Computed values

With LDA, we obtain for Al0.67Sc0.33N:P (wurtzite, 2.08% of anion sites substituted) (0 GPa, Al32Sc16PN47 quasirandom supercell, single configuration) (remark: the same calculation in r2SCAN+rVV10 missed its lab check) an electromechanical coupling coefficient k_t² of 23.5 %.